First-principles data

Calculations on delafossite ScCuO2 (R-3m) (-1.2% [0001] uniaxial strain) with PET-OMAD-S (machine-learned potential) yield an elastic strain energy of 1.724 meV/atom and a σ_uniaxial (tensile > 0) of -3.681 GPa.
When SiC (6H, P63mc) is measured, the hole mass is 1 m_e (p-type, Hall measurements). With GFN1-xTB (tight binding), we obtain for 8H-carborundum ((10-10)-plane biaxial strain: +1.6%, cell clamped out of plane) a hole effective mass (harmonic mean over directions) of 0.987 mₑ.
With SevenNet-0 (machine-learned potential), we obtain for K2AuInI6 (P4/mmm) an E_form of -0.9 eV per atom.
With GGA-PBE, we obtain for AlIn2N3 (P-3m1) (remark: doubtful) a hole effective mass (harmonic mean over directions) of 0.693 mₑ.
With MACE-MPA-0 (machine-learned potential), we obtain for NbMoN2 (P-6m2) a G_VRH of 177.7 GPa, an E_VRH of 467.8 GPa, a stiffness matrix element C11 of 645.7 GPa, a stiffness matrix element C12 of 289.5 GPa, a stiffness matrix element C13 of 268.9 GPa and a stiffness matrix element C33 of 901.2 GPa.
Calculations on beta-trimagnesium diarsenide with GGA-PBE yield a G_VRH of 15.74 GPa, an E_VRH of 42.68 GPa, a stiffness matrix element C11 of 91.30 GPa, a stiffness matrix element C12 of 46.20 GPa and a stiffness matrix element C13 of 21.76 GPa.
As measured, HfO2 (monoclinic, P21/c) at ambient pressure has a band gap of 6.0 eV (approximate). With HSE06@PBE, we obtain for hafnium(IV) oxide (P42/nmc) (at a pressure of 2 GPa) a calculated VBM–CBM gap of 6.5 eV.
With rSCAN, we obtain for MgZn2O3 (P63mc) a volume per atom of 12 Å³/atom.
Calculations on Li2SeO (P63mc) with LDA yield a volume per atom of 12 Å³/atom.
With GGA-PBE, we obtain for Ca3PbF8 (Cmmm) ((001) in-plane biaxial strain of -3%) a maximum first-shell Pb–neighbour separation r_max of 2.519 Å and a lattice strain perpendicular to the (001) planes of 3.159 %.
With r²SCAN, we obtain for W2MoO9 (Cmmm) a volume per atom of 15 Å³/atom.
Calculations on CsPdCl3 (P63/mmc) with PET-OMat-S (machine-learned potential) yield a volume per atom of 30 Å³/atom.